Computed values

| formula | symmetry | system | method | surface energy [J/m²] |
|---|---|---|---|---|
| LaCa2SrTe4 | P2/m | (001) face, terminated by half a layer of SrCa, with 2 Te beneath | r2SCAN+rVV10 | 0.95 |
| CoAgPO4 | P-1 | (011) face, terminated by 2 O, with AgCoP beneath | r2SCAN+U | 0.61 |
| Sr2CaP2O8 | R-3m | (01-15) face, O-terminated, with 2 O beneath | r²SCAN | 0.79 |
| GaBe2CuSe4 | I-42m | (001) face, terminated by half a layer of Be, with 2 Se beneath | r²SCAN | 0.69 |
| Rh2TbB2C | I4/mmm | (112) face, B-terminated, with TbRh2C beneath | r²SCAN | 1.72 |
| Sc2SbSe | Pnma | (100) surface, ending in SbSe over Sc | r²SCAN | 1.24 |
| AlAu4 | P213 | (100) face, Au-terminated, with Au, Au and Al beneath | r²SCAN | 0.96 |
| AlPtTa | F-43m | (110) face, AlPtTa-terminated, with AlPtTa beneath | r²SCAN | 2.59 |
| Ir3YB2 | P6/mmm | (10-11) face, terminated by half a layer of Ir, with B beneath | r²SCAN | 1.94 |
| Gd2CBr | P63/mmc | (0001) face, terminated by half a layer of Br, with Gd beneath | r²SCAN | 0.42 |
| Cr2ThGe2 | I4/mmm | (101) face, Ge-terminated, with Cr beneath | r²SCAN | 1.70 |
| LiGdCl4 | I41/a | (112) surface, ending in half a plane of Cl over Cl, half a plane of Cl and Cl | r²SCAN | 0.26 |
| MnPO4 | Pnma | (101) surface, ending in 2 O over O | r2SCAN+U | 0.66 |
| Ba2RuOF6 | Cc | (010) surface, ending in F over F and Ba | r²SCAN | 0.46 |
| Heusler InAg2Y | - | (111) face, terminated by half a layer of In, with Ag beneath | r²SCAN | 1.27 |
| CuAl2-type dimolybdenum boride | - | (101) face, Mo-terminated, with B beneath | r²SCAN | 3.20 |
| SrAl4O7 | C2/c | (100) surface, ending in half a plane of SrO over AlO2 | r²SCAN | 1.26 |
| HgCu2GeTe2Se2 | C2 | (001) face, terminated by half a layer of Hg, with Te beneath | r2SCAN+rVV10 | 0.50 |
| Y3Si2O8Cl | Pnma | (010) face, O-terminated, with YO beneath | r²SCAN | 1.05 |
| Al2AuSr | Cmcm | (010) face, Sr-terminated, with 2 Al beneath | r²SCAN | 0.76 |
| Sr3Al2Bi4 | C2/c | (110) surface, ending in Bi over Al | r2SCAN+rVV10 | 0.60 |
| Cu8Sr16O23 | P-1 | (010) face, terminated by O (out of SrO), with Cu, Sr (out of SrO), O (out of SrO), O, Sr, O, Sr (out of SrO) and Cu beneath | r²SCAN | 1.28 |
| dicalcium germanide | Pnma | (100) face, Ca-terminated, with Ca beneath | r²SCAN | 0.86 |
| ZrHg3 | Pm-3m | (111) surface, ending in ZrHg3 over ZrHg3 | r²SCAN | 0.86 |